Computed values

According to r²SCAN, the interface between ScIn3 and Si(110) has an interface energy of 0.67 J/m².
According to r²SCAN, the interface between YSi and InAlAs2(110) has an interface energy of 0.04 J/m².
At the r²SCAN level, NbPtSi on c-BN(001) shows an interface energy of 4.05 J/m².
At the r²SCAN level, the interface between Mg and β-Ga2O3(010) shows an interface energy of -3.46 J/m².
According to r²SCAN, ScIn3 on β-Ga2O3(001) has an interface energy of -2.34 J/m².
According to r²SCAN, the interface between TiGe2 and CdTe(001) has an interface energy of 0.89 J/m².
According to r²SCAN, the interface between PtSn and ZnO(0001) has an interface energy of 1.31 J/m².
At the r²SCAN level, the interface between Sb and ZnTe(001) shows an interface energy of 0.64 J/m².
According to r²SCAN, the interface between V3Pt and 3C-SiC(100) has an interface energy of 2.08 J/m².
According to r²SCAN, the interface between TaPt2 and BeTe(001) has an interface energy of 1.21 J/m².
At the r²SCAN level, the interface between MoPt2Si3 and Si(111) shows an interface energy of 0.30 J/m².
At the r²SCAN level, the interface between LaGe and SiGe(110) shows an interface energy of 0.56 J/m².
According to r²SCAN, Ni3Ge on Si(111) has an interface energy of -0.28 J/m².
At the r²SCAN level, Ti2AlC on AlN(0001) shows an interface energy of -0.10 J/m².
According to r²SCAN, the interface between WB2 and 6H-SiC(000-1) has an interface energy of 1.19 J/m².
At the r²SCAN level, the interface between RuB2 and diamond(100) shows an interface energy of 4.42 J/m².
According to r²SCAN, the interface between IrGe and AlGaAs2(001) has an interface energy of 1.06 J/m².
At the r²SCAN level, Mo5Si3 on Si(111), with segregated As shows an interface energy of 1.28 J/m².
According to r²SCAN, the interface between Mg5Ga2 and 4H-SiC(000-1) has an interface energy of 1.26 J/m².
At the r²SCAN level, the interface between NbCrN and CdZnTe2(001) shows an interface energy of 0.30 J/m².
At the r²SCAN level, the interface between TaPt2 and GaN(000-1) shows an interface energy of 1.93 J/m².
According to r²SCAN, the interface between Ni and O-terminated diamond(100) has an interface energy of -1.20 J/m².
At the r²SCAN level, the interface between RhSn2 and c-BN(001) shows an interface energy of 4.63 J/m².
At the r²SCAN level, NiSi on GaP(110) shows an interface energy of 1.41 J/m².